Computed values

With DFT-PBEsol, we obtain for VMgCl₆ in R-3 a net moment of 0.12 μB/atom. With SCAN+rVV10, we obtain for TaVSn2Se8 in P-1 a computed band gap of 0.00 eV. With DFT-PBEsol, we obtain for rhombohedral Ni₃C an energy of formation of 0.01 eV/atom. Experiment gives Ni3C (hexagonal, R-3c) a formation enthalpy of 36 kJ/mol (298 K). Calculations on PbTlCl₃ in Pnma (at the lattice parameters of TlPbBr₃) with DFT-PBEsol (remark: doubtful: a control may not isolate what it is meant to, or may not be quite as described) yield a mean electron mass of 0.44 m_e. Calculations on Ti6SnBi2 in P-62m with HISS yield a computed band gap of 0.00 eV. With r²SCAN+SOC, we obtain for ordered Mo₀.₅W₂.₅Ta in Pm a density of states within about 0.2 eV of the Fermi level of 0.341 states/eV per atom. With DFT-PBEsol, we obtain for W3MoO12 in I4mm (remark: doubtful) an extinction coefficient at 589 nm of 0.516. With r²SCAN+rVV10, we obtain for Ru2CoCu5 in P3m1 a net moment of 0.38 μB/atom. Calculations on Zr₅Ge₃ in P6₃/mcm with MACE-MPA-0 (machine-learned potential) yield a volume of 19.8 Å³/atom. Calculations on Hf₅N₄ in I4/m (under biaxial strain of -3.6% in the (110) plane, other dimensions fixed) with DFT-PBEsol (remark: doubtful: the k-mesh, or the interpolation on it, may be too coarse) yield a density of states within about 0.2 eV of the Fermi level of 0.413 states/eV per atom. Calculations on CdZn₂Te₃ in Cmc2₁ with RS-DDH yield a computed smallest direct gap of 1.904 eV. Calculations on LiAcFeH6 in P3m1 with PET-OMat-S (machine-learned potential) yield a bulk modulus of 61 GPa.